Computed values

With hybrid DFT (HSE06), we obtain for a C–Sb defect pair (C_i–Sb_Si) in Si (charge 0, spin 1/2, about Cs symmetry, nucleus: C with 3 Si at 1.77 to 1.80 Å, part of the defect, 1.77 Å from the atom with the most spin) a net spin on the atom (in its Voronoi cell) of 0.012 electrons and a net p spin on the atom (in its PAW sphere) of 0.004 electrons.
With hybrid DFT (HSE06), we obtain for interstitial Ti in β-Si3N4 (space group P63/m) (charge +1, spin 3/2, about S6 symmetry, nucleus: Si with 4 N at 1.71 to 1.76 Å, 2.82 Å from the atom with the most spin, mean of 6 alike) a net spin on the atom (in its Voronoi cell) of 0.028 electrons, a net p spin on the atom (in its PAW sphere) of 0.004 electrons and a net d spin on the atom (in its PAW sphere) of 0.006 electrons.
Calculations on Mn on the Hf site (Mn_Hf) in monoclinic HfO2 (space group #14) (charge -2, spin 5/2, about C1 symmetry, nucleus: Hf with 7 O at 1.96 to 2.28 Å, 3.83 Å from the atom with the most spin) with hybrid DFT (HSE06) yield a net spin on the atom (in its Voronoi cell) of 0.009 electrons and a net d spin on the atom (in its PAW sphere) of 0.009 electrons.
Calculations on F on the C site (F_C) in 4H-SiC (4H polytype, charge +2, spin 1/2, on the quasi-cubic site of C, about Cs symmetry, nucleus: Si with 4 C at 1.87 to 1.91 Å, 2.88 Å from the atom with the most spin, mean of 2 alike) with DD-PBE0 on HSE06 geometries (remark: this charge is never the stable one) yield a net spin on the atom (in its Voronoi cell) of 0.016 electrons.
With PBEsol on HSE06 geometries, we obtain for a vacancy–Zr defect pair (V_O–Zr_Si) in α-quartz SiO2 (charge -1, spin 1/2, about C1 symmetry, nucleus: Si with 4 O at 1.58 to 1.63 Å, 3.27 Å from the atom with the most spin) a net spin on the atom (in its Voronoi cell) of 0.008 electrons.